amorphous InGaZnO4 of low density (4.75 g/cm³), Ga atom (bonded to 4 O; 2.87 Å from the defect) at interstitial H (charge +1; as a hydroxyl; nearest metals Ga at 2.6 Å, In at 2.8 Å, Ga at 2.9 Å, Zn at 3.0 Å and Zn at 3.4 Å) / r²SCAN (remark: not checked against measurements; a learned potential made the glass; without the cell's charged background, about 0.2 eV higher per unit of positive charge; with the core hole its sign may differ) / Ga 1s binding energy shift in the initial-state approximation, relative to the Ga mean in the pristine film 0.19 eV / Ga 1s binding energy shift without final-state effects, relative to the same atom in the absence of the defect 0.09 eV
amorphous ternary oxide containing gallium and zinc in a mole ratio of 2 to 1, Ga atom (neighbours O at 1.81, 1.86, 1.91 and 1.92 Å; nearest metal Ga at 2.78 Å; 2.18 Å from the defect) at an O vacancy (charge +2; the missing O was bonded to 3 Ga; nearest metals Ga at 2.2 Å, Ga at 2.2 Å, Ga at 2.8 Å, Ga at 3.3 Å and Zn at 3.4 Å) / r²SCAN (remark: not checked against measurements; a learned potential made the glass; includes a lasting rearrangement of the glass; without the cell's charged background, about 0.2 eV higher per unit of positive charge; with the core hole its sign may differ) / Ga 1s binding energy shift in the initial-state approximation, relative to the Ga mean in the pristine film 0.70 eV / Ga 1s binding energy shift without final-state effects, relative to the same atom in the absence of the defect 0.74 eV
amorphous ternary oxide containing indium and gallium in a mole ratio of 1 to 5, Ga atom (bonded to 5 O; 2.64 Å from the defect) at interstitial H (charge +1; as a hydroxyl; nearest metals Ga at 2.3 Å, Ga at 2.6 Å, Ga at 2.6 Å, Ga at 2.7 Å and Ga at 2.9 Å) / r²SCAN (remark: not checked against measurements; a learned potential made the glass; without the cell's charged background, about 0.2 eV higher per unit of positive charge; with the core hole its sign may differ) / Ga 1s binding energy shift in the initial-state approximation, relative to the Ga mean in the pristine film 0.29 eV / Ga 1s binding energy shift without final-state effects, relative to the same atom in the absence of the defect 0.35 eV
Ga2O3 in the amorphous state, Ga atom (bonded to 5 O; 2.86 Å from the defect) at interstitial H (charge -1; as H on metal; nearest metals Ga at 1.6 Å, Ga at 2.8 Å, Ga at 2.9 Å, Ga at 3.0 Å and Ga at 3.2 Å) / r²SCAN (remark: not checked against measurements; a learned potential made the glass; usually not the lowest form at this charge; without the cell's charged background, about 0.2 eV higher per unit of positive charge; with the core hole its sign may differ) / Ga 1s binding energy shift in the initial-state approximation, relative to the Ga mean in the pristine film -0.54 eV / Ga 1s binding energy shift without final-state effects, relative to the same atom in the absence of the defect -0.11 eV
amorphous In-Ga-Zn oxide (In:Ga:Zn = 1:3:6), Ga atom (bonded to 4 O; 3.57 Å from the defect) at an O vacancy holding one H (charge -1; as H on metal; the missing O was bonded to 2 Ga and 1 Zn; nearest metals Ga at 1.8 Å, Zn at 2.0 Å, Ga at 2.4 Å, Zn at 2.5 Å and Zn at 3.1 Å) / r²SCAN (remark: not checked against measurements; a learned potential made the glass; it may ionize in a larger cell; metals trap two of the electrons, and in HSE06 such forms are almost never as stable as charge +1; without the cell's charged background, about 0.2 eV higher per unit of positive charge; with the core hole its sign may differ) / Ga 1s binding energy shift in the initial-state approximation, relative to the Ga mean in the pristine film -0.03 eV / Ga 1s binding energy shift without final-state effects, relative to the same atom in the absence of the defect -0.06 eV
amorphous In-Ga-Zn oxide (In:Ga:Zn = 1:2:1), Ga atom (bonded to 4 O; 3.44 Å from the defect) at an O vacancy holding one H (charge -1; as H on metal; the missing O was bonded to 1 In, 2 Ga and 1 Zn; nearest metals Ga at 1.6 Å, In at 1.8 Å, Ga at 2.1 Å, Zn at 2.6 Å and Zn at 3.6 Å) / r²SCAN (remark: not checked against measurements; a learned potential made the glass; metals trap two of the electrons, and in HSE06 such forms are almost never as stable as charge +1; without the cell's charged background, about 0.2 eV higher per unit of positive charge; with the core hole its sign may differ) / Ga 1s binding energy shift in the initial-state approximation, relative to the Ga mean in the pristine film -0.22 eV / Ga 1s binding energy shift without final-state effects, relative to the same atom in the absence of the defect -0.11 eV
amorphous ternary oxide containing indium and gallium in a mole ratio of 3 to 1, Ga atom (neighbours O at 1.79, 1.86 and 1.87 Å; H at 1.61 Å; nearest metal In at 2.99 Å; 1.61 Å from the defect) at an O vacancy holding two H (charge +2; as one H on metal and a hydroxyl; the missing O was bonded to 1 In and 2 Ga; nearest metals In at 1.8 Å, Ga at 1.8 Å, Ga at 2.7 Å, Ga at 2.9 Å and Ga at 3.5 Å) / r²SCAN (remark: not checked against measurements; a learned potential made the glass; without the cell's charged background, about 0.2 eV higher per unit of positive charge; with the core hole its sign may differ) / Ga 1s binding energy shift in the initial-state approximation, relative to the Ga mean in the pristine film 0.20 eV / Ga 1s binding energy shift without final-state effects, relative to the same atom in the absence of the defect 0.57 eV
a-In–Ga–Zn–O with cation ratio In:Ga:Zn = 3:1:2, Ga atom (bonded to 4 O; 3.21 Å from the defect) at an O vacancy holding one H (charge +1; as H on metal; the missing O was bonded to 1 In, 1 Ga and 2 Zn; nearest metals Zn at 2.0 Å, Zn at 2.0 Å, In at 2.5 Å, Ga at 2.9 Å and Ga at 3.2 Å) / r²SCAN (remark: not checked against measurements; a learned potential made the glass; without the cell's charged background, about 0.2 eV higher per unit of positive charge; with the core hole its sign may differ) / Ga 1s binding energy shift in the initial-state approximation, relative to the Ga mean in the pristine film 0.00 eV / Ga 1s binding energy shift without final-state effects, relative to the same atom in the absence of the defect 0.07 eV
amorphous ternary oxide containing gallium and zinc in a mole ratio of 1 to 2, Ga atom (bonded to 4 O; 2.93 Å from the defect) at interstitial H (charge +1; as a hydroxyl; nearest metals Zn at 2.5 Å, Zn at 2.5 Å, Zn at 2.5 Å, Zn at 2.9 Å and Ga at 2.9 Å) / r²SCAN (remark: not checked against measurements; a learned potential made the glass; without the cell's charged background, about 0.2 eV higher per unit of positive charge; with the core hole its sign may differ) / Ga 1s binding energy shift in the initial-state approximation, relative to the Ga mean in the pristine film 0.39 eV / Ga 1s binding energy shift without final-state effects, relative to the same atom in the absence of the defect 0.06 eV
amorphous In-Ga-Zn oxide (In:Ga:Zn = 2:1:2), Ga atom (bonded to 4 O; 2.49 Å from the defect) at interstitial H (charge -1; as a hydroxyl; nearest metals Zn at 2.4 Å, Ga at 2.5 Å, Ga at 2.6 Å, In at 2.8 Å and Ga at 2.8 Å) / r²SCAN (remark: not checked against measurements; a learned potential made the glass; the structure isn't a minimum in HSE06; it may ionize in a larger cell; metals trap two of the electrons, and in HSE06 such forms are almost never as stable as charge +1; includes a lasting rearrangement of the glass; without the cell's charged background, about 0.2 eV higher per unit of positive charge; with the core hole its sign may differ) / Ga 1s binding energy shift in the initial-state approximation, relative to the Ga mean in the pristine film -0.17 eV / Ga 1s binding energy shift without final-state effects, relative to the same atom in the absence of the defect 0.09 eV
a-In–Ga–Zn–O with cation ratio In:Ga:Zn = 1:3:2, Ga atom (bonded to 5 O; to 4 O without the defect; 3.05 Å from the defect) at interstitial H (charge -1; as a hydroxyl; nearest metals Ga at 2.4 Å, Ga at 2.4 Å, In at 2.6 Å, In at 2.6 Å and Ga at 3.0 Å) / r²SCAN (remark: not checked against measurements; a learned potential made the glass; it may ionize in a larger cell; metals trap two of the electrons, and in HSE06 such forms are almost never as stable as charge +1; without the cell's charged background, about 0.2 eV higher per unit of positive charge; with the core hole its sign may differ) / Ga 1s binding energy shift in the initial-state approximation, relative to the Ga mean in the pristine film 0.31 eV / Ga 1s binding energy shift without final-state effects, relative to the same atom in the absence of the defect -0.39 eV
a-In–Ga–Zn–O with cation ratio In:Ga:Zn = 1:4:1, Ga atom (bonded to 5 O; 3.99 Å from the defect) at interstitial H (charge +1; as a hydroxyl; nearest metals Ga at 2.3 Å, Zn at 2.5 Å, Ga at 2.5 Å, Ga at 2.5 Å and Zn at 2.8 Å) / r²SCAN (remark: not checked against measurements; a learned potential made the glass; without the cell's charged background, about 0.2 eV higher per unit of positive charge; with the core hole its sign may differ) / Ga 1s binding energy shift in the initial-state approximation, relative to the Ga mean in the pristine film 0.20 eV / Ga 1s binding energy shift without final-state effects, relative to the same atom in the absence of the defect 0.08 eV
amorphous ternary oxide containing indium and gallium in a mole ratio of 1 to 2, Ga atom (bonded to 5 O; 3.72 Å from the defect) at an O vacancy holding one H (charge -1; as H on metal; the missing O was bonded to 2 In and 1 Ga; nearest metals Ga at 1.5 Å, In at 2.0 Å, In at 2.4 Å, Ga at 3.0 Å and Ga at 3.4 Å) / r²SCAN (remark: not checked against measurements; a learned potential made the glass; metals trap two of the electrons, and in HSE06 such forms are almost never as stable as charge +1; without the cell's charged background, about 0.2 eV higher per unit of positive charge; with the core hole its sign may differ) / Ga 1s binding energy shift in the initial-state approximation, relative to the Ga mean in the pristine film -0.23 eV / Ga 1s binding energy shift without final-state effects, relative to the same atom in the absence of the defect -0.24 eV
amorphous Ga-Zn oxide (Ga:Zn = 1:1), Ga atom (bonded to 4 O; 2.46 Å from the defect) at interstitial H (charge -1; as H on metal; nearest metals Zn at 1.7 Å, Zn at 1.8 Å, Ga at 2.5 Å, Zn at 3.1 Å and Ga at 3.3 Å) / r²SCAN (remark: not checked against measurements; a learned potential made the glass; usually not the lowest form at this charge; without the cell's charged background, about 0.2 eV higher per unit of positive charge; with the core hole its sign may differ) / Ga 1s binding energy shift in the initial-state approximation, relative to the Ga mean in the pristine film 0.09 eV / Ga 1s binding energy shift without final-state effects, relative to the same atom in the absence of the defect -0.10 eV
a-In–Ga–Zn–O with cation ratio In:Ga:Zn = 3:1:1, Ga atom (neighbours O at 1.87, 1.90, 1.91 and 2.18 Å; H at 1.63 Å; nearest metal Zn at 2.98 Å; 1.63 Å from the defect) at an O vacancy holding one H (charge -1; as H on metal; the missing O was bonded to 3 In and 1 Ga; nearest metals Ga at 1.7 Å, In at 2.4 Å, In at 2.6 Å, In at 2.9 Å and In at 3.4 Å) / r²SCAN (remark: not checked against measurements; a learned potential made the glass; it may ionize in a larger cell; metals trap two of the electrons, and in HSE06 such forms are almost never as stable as charge +1; includes a lasting rearrangement of the glass; without the cell's charged background, about 0.2 eV higher per unit of positive charge; with the core hole its sign may differ) / Ga 1s binding energy shift in the initial-state approximation, relative to the Ga mean in the pristine film 0.06 eV / Ga 1s binding energy shift without final-state effects, relative to the same atom in the absence of the defect -0.01 eV
a-In–Ga–Zn–O with cation ratio In:Ga:Zn = 5:1:6, Ga atom (neighbours O at 1.82, 1.82, 1.84 and 1.88 Å; nearest metal Zn at 3.15 Å), defect-free quenched configuration #4 / r²SCAN (remark: not checked against measurements; a learned potential made the glass) / Ga 1s binding energy shift in the initial-state approximation, relative to the Ga mean in the pristine film 0.04 eV
amorphous Ga-Zn oxide (Ga:Zn = 5:1), Ga atom (bonded to 4 O; 3.68 Å from the defect) at interstitial H (charge -1; as H on metal; nearest metals Ga at 1.5 Å, Ga at 2.0 Å, Ga at 3.2 Å, Zn at 3.3 Å and Ga at 3.6 Å) / r²SCAN (remark: not checked against measurements; a learned potential made the glass; usually not the lowest form at this charge; includes a lasting rearrangement of the glass; without the cell's charged background, about 0.2 eV higher per unit of positive charge; with the core hole its sign may differ) / Ga 1s binding energy shift in the initial-state approximation, relative to the Ga mean in the pristine film 0.20 eV / Ga 1s binding energy shift without final-state effects, relative to the same atom in the absence of the defect 0.03 eV
amorphous In-Ga oxide (In:Ga = 1:1), Ga atom (bonded to 4 O; 2.67 Å from the defect) at interstitial H (charge -1; as H on metal; nearest metals Ga at 1.6 Å, In at 1.9 Å, Ga at 2.7 Å, In at 2.9 Å and Ga at 3.0 Å) / r²SCAN (remark: not checked against measurements; a learned potential made the glass; usually not the lowest form at this charge; without the cell's charged background, about 0.2 eV higher per unit of positive charge; with the core hole its sign may differ) / Ga 1s binding energy shift in the initial-state approximation, relative to the Ga mean in the pristine film -0.05 eV / Ga 1s binding energy shift without final-state effects, relative to the same atom in the absence of the defect -0.07 eV
a-In–Ga–Zn–O with cation ratio In:Ga:Zn = 3:2:1, Ga atom (bonded to 5 O; 3.75 Å from the defect) at interstitial H (charge -1; as a hydroxyl; nearest metals Zn at 2.3 Å, In at 2.5 Å, Ga at 2.6 Å, In at 2.8 Å and In at 3.4 Å) / r²SCAN (remark: not checked against measurements; a learned potential made the glass; it may ionize in a larger cell; metals trap two of the electrons, and in HSE06 such forms are almost never as stable as charge +1; without the cell's charged background, about 0.2 eV higher per unit of positive charge; with the core hole its sign may differ) / Ga 1s binding energy shift in the initial-state approximation, relative to the Ga mean in the pristine film 0.35 eV / Ga 1s binding energy shift without final-state effects, relative to the same atom in the absence of the defect 0.05 eV
a-In–Ga–Zn–O with cation ratio In:Ga:Zn = 2:1:1, Ga atom (bonded to 4 O; 3.50 Å from the defect) at an O vacancy holding one H (charge +1; as H on metal; the missing O was bonded to 2 In and 1 Ga; nearest metals In at 2.1 Å, In at 2.4 Å, Zn at 2.6 Å, Ga at 2.7 Å and Zn at 3.1 Å) / r²SCAN (remark: not checked against measurements; a learned potential made the glass; without the cell's charged background, about 0.2 eV higher per unit of positive charge; with the core hole its sign may differ) / Ga 1s binding energy shift in the initial-state approximation, relative to the Ga mean in the pristine film 0.27 eV / Ga 1s binding energy shift without final-state effects, relative to the same atom in the absence of the defect 0.04 eV
amorphous In-Ga-Zn oxide (In:Ga:Zn = 10:1:1), Ga atom (bonded to 5 O; 2.77 Å from the defect) at interstitial H (charge -1; as H on metal; nearest metals In at 1.9 Å, In at 2.0 Å, Ga at 2.8 Å, Ga at 3.0 Å and In at 3.1 Å) / r²SCAN (remark: not checked against measurements; a learned potential made the glass; usually not the lowest form at this charge; without the cell's charged background, about 0.2 eV higher per unit of positive charge; with the core hole its sign may differ) / Ga 1s binding energy shift in the initial-state approximation, relative to the Ga mean in the pristine film -0.04 eV / Ga 1s binding energy shift without final-state effects, relative to the same atom in the absence of the defect 0.09 eV
a-In–Ga–Zn–O with cation ratio In:Ga:Zn = 2:2:1, Ga atom (bonded to 4 O; 3.56 Å from the defect) at interstitial H (charge -1; as H on metal; nearest metals In at 1.8 Å, In at 2.0 Å, Ga at 2.8 Å, In at 3.1 Å and Zn at 3.2 Å) / r²SCAN (remark: not checked against measurements; a learned potential made the glass; usually not the lowest form at this charge; without the cell's charged background, about 0.2 eV higher per unit of positive charge; with the core hole its sign may differ) / Ga 1s binding energy shift in the initial-state approximation, relative to the Ga mean in the pristine film -0.20 eV / Ga 1s binding energy shift without final-state effects, relative to the same atom in the absence of the defect -0.15 eV